Calculated properties

Formula & Space group & System & Theory & Remark & Result \\
\hline
TlSe-type InGaTe2 & I4/mcm & (100) surface, 4.1 Å film & LDA & - & conduction band minimum below the vacuum level 4.6 eV \\
Be-Hf compound Be2Hf & P6/mmm & neutral interstitial nitrogen (N_i), 36-atom cell, Hf-rich growth conditions & GAM & doubtful: it includes the strain energy of another functional's geometry & E_f -0.3 eV \\
SnGe5Se5Te & P3m1 & neutral antisite germanium on the tellurium sublattice (GeTe), relative to the pure elements, supercell of 48 atoms & AM05 & doubtful: it includes the strain energy of another functional's geometry & E_f 1.1 eV \\
CrMnSb2O8 (010) surface & Cmmm & d_slab = 9.9 Å & r²SCAN+rVV10 & not the ground state & highest spin moment of any atom 3.472 μB \\
Zr3TaSi2 & Fmm2 & (110) surface, 11.3 Å film & HSE06 & - & DOS within ~0.2 eV of E_F 0.526 states/eV per atom \\
zirconium tin selenide (ZrSn2Se6) & - & phosphorus atom occupying a selenium lattice site (PSe) in a sheet, 1-in-24 replacement & r2SCAN & - & unit-cell parameter a 6.697 Å; distance between the outermost atomic planes 3.554 Å; average nearest-neighbor distance at the 3-coordinate dopant site 2.617 Å; relative variation of the area per atom 0.608 % \\
ordered In0.625Al0.375As & Pm & neutral missing indium atom (VIn) (site 2 of 5), relative to the pure elements, supercell of 32 atoms & PBEsol & doubtful & E_f 3.1 eV \\
Sr-Sc-Zn compound SrSc4Zn5 & P4/mmm & (110) facet, d_slab = 9.6 Å & r2SCAN & - & DOS within ~0.2 eV of E_F 0.932 states/eV per atom \\
Fe-Ni compound Fe5Ni & C2/m & - & PBEsol & not the ground state & softest optical mode frequency at q = 0 (negative if unstable) 135.4 cm^-1 \\
Zr-Ti-Ir compound ZrTi2Ir & Ama2 & - & PBEsol+DMFT & - & max. long-lived d moment (PM state) 0.246 μB; largest instantaneous d-electron local moment 1.629 μB; effective mass enhancement 1.164 \\
W-Mo compound W5Mo7 & P2/m & vanadium atom occupying a molybdenum lattice site (site 4 of 4), 1-in-14 replacement & optB88-vdW & - & DOS within ~0.4 eV of E_F 0.565 states/eV per atom \\
scandium hafnium boride (Sc2HfB6) & P6/mmm & neutral interstitial boron (B_i), 27-site supercell & r2SCAN & - & maximum displacement of a host atom from its unrelaxed position 0.725 Å \\